compound, method, remark, thermodynamic threshold energy at 0 K [eV]
gas-phase dissociative ionization e⁻ + TiCpH2 → TiCpH⁺ + H + 2 e⁻, ωB97M-V//ωB97X-D3(BJ), not checked against measurements, 9.04
gas-phase dissociative electron attachment e⁻ + InMe(OAc) → In(OAc) + CH3⁻, ωB97M-V//ωB97X-D3(BJ), not checked against measurements, 0.71